First-principles data

r²SCAN gives LaIrAsF (space group P4/nmm) an avg. Bader vol. (La) of 19.8 Å^3, an avg. Bader vol. (Ir) of 18.8 Å^3, an avg. Bader vol. (As) of 19.7 Å^3 and an avg. Bader vol. (F) of 13.1 Å^3.
r²SCAN gives RaMgPH (space group P3m1) an avg. Bader vol. (Ra) of 30.9 Å^3, an avg. Bader vol. (Mg) of 7.0 Å^3, an avg. Bader vol. (P) of 42.4 Å^3 and an avg. Bader vol. (H) of 11.4 Å^3.
r²SCAN gives Na2TlInF6 (space group R3) an avg. Bader vol. (Na) of 8.4 Å^3, an avg. Bader vol. (Tl) of 29.2 Å^3, an avg. Bader vol. (In) of 11.6 Å^3 and an avg. Bader vol. (F) of 16.8 Å^3.
r²SCAN predicts that BaAg2Si2 (space group P4/nmm) has an avg. Bader vol. (Ba) of 25.1 Å^3, an avg. Bader vol. (Ag) of 21.5 Å^3 and an avg. Bader vol. (Si) of 20.9 Å^3.
r²SCAN gives Nb3Ru4Ga (space group R-3m) an avg. Bader vol. (Nb) of 12.9 Å^3, an avg. Bader vol. (Ru) of 17.6 Å^3 and an avg. Bader vol. (Ga) of 12.1 Å^3.
r²SCAN gives CaLaIr (space group Pnma) an avg. Bader vol. (Ca) of 15.8 Å^3, an avg. Bader vol. (La) of 24.7 Å^3 and an avg. Bader vol. (Ir) of 39.9 Å^3.
r²SCAN gives ordered In0.6Ga0.4 (space group C2/c) an avg. Bader vol. (In) of 25.4 Å^3 and an avg. Bader vol. (Ga) of 21.4 Å^3.
r²SCAN+rVV10 gives ordered Cs0.5Rb0.5ZnSb (space group P-3m1) an avg. Bader vol. (Cs) of 40.3 Å^3, an avg. Bader vol. (Rb) of 30.1 Å^3, an avg. Bader vol. (Zn) of 22.9 Å^3 and an avg. Bader vol. (Sb) of 44.7 Å^3.
r²SCAN+rVV10 predicts that Sr4Bi2S (space group I4/mmm) has an avg. Bader vol. (Sr) of 22.6 Å^3, an avg. Bader vol. (Bi) of 70.5 Å^3 and an avg. Bader vol. (S) of 30.6 Å^3.
r²SCAN+U+rVV10 gives Cu(C2SO4F3)2·4H2O (space group P-1) an avg. Bader vol. (Cu) of 9.5 Å^3, an avg. Bader vol. (H) of 1.9 Å^3, an avg. Bader vol. (C) of 4.2 Å^3, an avg. Bader vol. (S) of 5.4 Å^3, an avg. Bader vol. (O) of 16.8 Å^3 and an avg. Bader vol. (F) of 14.8 Å^3.
r²SCAN predicts that CuSnSbS4 (space group Imma) has an avg. Bader vol. (Cu) of 14.6 Å^3, an avg. Bader vol. (Sn) of 15.7 Å^3, an avg. Bader vol. (Sb) of 19.2 Å^3 and an avg. Bader vol. (S) of 25.8 Å^3.
r²SCAN predicts that Dy4Ni2InGe4 (space group C2/m) has an avg. Bader vol. (Dy) of 17.1 Å^3, an avg. Bader vol. (Ni) of 15.4 Å^3, an avg. Bader vol. (In) of 27.4 Å^3 and an avg. Bader vol. (Ge) of 22.4 Å^3.
r²SCAN gives Ba3NiC4 (space group C2/m) an avg. Bader vol. (Ba) of 27.4 Å^3, an avg. Bader vol. (Ni) of 19.5 Å^3 and an avg. Bader vol. (C) of 16.8 Å^3.
r²SCAN predicts that LaCrO4F (space group C2/m) has an avg. Bader vol. (La) of 18.1 Å^3, an avg. Bader vol. (Cr) of 7.3 Å^3, an avg. Bader vol. (O) of 17.3 Å^3 and an avg. Bader vol. (F) of 17.2 Å^3.
r²SCAN gives Sc5Rh (space group C2/m) an avg. Bader vol. (Sc) of 19.8 Å^3 and an avg. Bader vol. (Rh) of 34.1 Å^3.
r²SCAN+rVV10 predicts that Cs2AsBr5 (space group I4mm) has an avg. Bader vol. (Cs) of 38.0 Å^3, an avg. Bader vol. (As) of 18.7 Å^3 and an avg. Bader vol. (Br) of 38.5 Å^3.